- WMoS<sub>4</sub> (P-6m2): PBE (remark: doubtful: it includes the strain energy of another functional's geometry) E<sub>form</sub> -0.88 eV/atom